Simulation summary

Compound; Space group; Theory; Volume [A^3/atom]
MnZr3N5; P21/m; DFT (r2SCAN); 12
rhombohedral CaLa2IrO6; R-3; DFT (r2SCAN); 14